- K3NaMo2O8 (C2/c): DFT (r2SCAN) E_f -2.27 eV per atom
- BN (F-43m): DD-RSH-CAM theoretical energy band gap 6.60 eV [experiment: band gap 6.27 eV (β, indirect)]
- Bi solute in Rh under −0.5 GPa at T = 800 °C: VASP (PBE) (remark: positive pressure is hydrostatic tension) solute–vacancy exchange barrier 0.560 eV, ΔV_rel(solute) 9.51 Å³, attempt frequency 2.08 THz, base-10 logarithm of the solute diffusivity D in cm²/s -14.37
- CdBaO2 (Pnma): hybrid DFT (HSE06) theoretical smallest direct gap 2.39 eV
- Ir2CsP2 (I4/mmm): DFT (PBE) magnetic moment 0.00 Bohr magnetons per atom
- Al5Ga2Zn2V3 (P4mm): DFT (r2SCAN) mean atomic volume 14.2 Å^3/atom
- TbRuSi (P4/nmm): DFT (r2SCAN) (remark: 4f moments left out) magnetic moment 0.00 Bohr magnetons per atom
- InTlBr4Cl2 (001) surface (C2): band alignment in G0W0 (on r2SCAN's bands) ionization energy (G0W0) 8.80 eV, depth of the G0W0 conduction band minimum below the vacuum level at the most stable surface 5.24 eV
- InOCl (Pmmn): vdW-DF-cx theoretical energy band gap 2.51 eV
- OsNbP (Pnma): DFT (r2SCAN) E_f -0.71 eV per atom
- Zr6CrI12 (R-3): r2SCAN+rVV10 theoretical energy band gap 1.06 eV
- CdAu5Ti (Cm): DFT (r2SCAN) theoretical energy band gap 0.00 eV
- H2N–Si(O)–Si–OH surface dimer: DFT (PBE) strain plus steric repulsion energy 0.80 eV per dimer
- Ru3Ti2LiSi3 (Amm2): DFT (PBEsol) mean atomic volume 13.5 Å^3/atom
- CdS on Ga3InAs4 at +1% strain, cation first: VASP (LAK) (remark: positive if it keeps its carrier in the second material) VB offset 1.67 eV, CBO -0.523 eV
- TbPtP (P-6m2): DFT (r2SCAN) mean atomic volume 19.1 Å^3/atom